| crystal | symmetry | system | method | result |
|---|---|---|---|---|
| trigonal ordered GaAs₀.₈₇₅Sb₀.₁₂₅ | P3m1, No. 156 | - | HSE06 | calculated widest gap in the density of states around EF 0.408 eV; calculated HOMO-LUMO energy gap ΔEHL 0.408 eV |
| tetragonal Ba2 Ir3 Rh1 Sn4 | P4̄m2, No. 115 | neutral Ba vacancy defect (v_Ba), 30-site supercell | r²SCAN | average outward displacement of the defect's nearest neighbors -0.034 Å; maximum change in position of a host atom 0.101 Å |